First-principles data

hexagonal GaN, Na replacing Ga, charge state -2, C_3v symmetry
functional: r2SCAN meta-GGA
average distance between the defect Na atom and 4 neighboring N atoms: 2.190 Å
net μ_spin: 0 μB